compound; system; functional; remark; thermodynamic threshold energy at 0 K [eV]
gas-phase dissociative electron attachment e⁻ + Ti(NMe2)3(O2CH) → Ti(NMe2)2(O2CH) + NMe2⁻; -; r²SCAN-D4//ωB97X-D3(BJ); not checked against measurements; 2.63
gas-phase dissociative ionization e⁻ + MoCl4(thf)2 → MoCl4(thf) + THF⁺ + 2 e⁻; thf: tetrahydrofuran; B2GP-PLYP-D3(BJ)//ωB97X-D3(BJ); not checked against measurements; 10.16
the gas-phase ion-pair formation e⁻ + BCl2(dmp) → BCl(dmp)⁺ + Cl⁻ + e⁻; dmp: 3-dimethylaminopropyl; CCSD(T)//ωB97X-D3(BJ); not checked against measurements; 6.16
gas-phase dissociative electron attachment e⁻ + La(NMe2)2(OH) → La(NMe2)(OH)⁻ + NMe2; -; ωB97M-V//ωB97X-D3(BJ); not checked against measurements; 2.79
gas-phase ion-pair formation e⁻ + B(NH2)(NHtBu)2 → B(NH2)(NHtBu)⁺ + NHtBu⁻ + e⁻; -; PBE0-D3(BJ)//ωB97X-D3(BJ); not checked against measurements; 9.48
dissociative attachment of an electron to the isolated 1:1 tetrahydrofuran adduct of Mo(CO)5 to give the Mo(CO)5⁻ anion and free THF; thf: tetrahydrofuran; PBE0-D3(BJ)//ωB97X-D3(BJ); not checked against measurements; -0.93
gas-phase ion-pair formation e⁻ + Sn(tBu)(NMe2) → Sn(tBu)⁻ + NMe2⁺ (rearranged) + e⁻; -; B2GP-PLYP-D3(BJ)//ωB97X-D3(BJ); not checked against measurements; 7.43
TaCl4⁻ formation through loss of neutral NiPr2 in DEA to gaseous TaCl4(NiPr2); -; PBE0-D3(BJ)//ωB97X-D3(BJ); "not checked against measurements; a ground state's spin is unsure"; 1.43